{"formula": "tetragonal YFe2CoC", "sg": "No. 123", "xc": "DFT (PBEsol)", "volume per atom [Å³ per atom]": 11.6}
{"formula": "tetragonal Ta4V4Fe3Co", "sg": "No. 125", "xc": "MACE-MPA-0 (machine-learned potential)", "volume per atom [Å³ per atom]": 14.1}
{"formula": "orthorhombic SrNbB4", "sg": "No. 65", "xc": "PET-OMat-S (machine-learned potential)", "volume per atom [Å³ per atom]": 11.3}
{"formula": "cubic Ni3AgAl4", "sg": "No. 229", "xc": "HSE03", "volume per atom [Å³ per atom]": 12.9}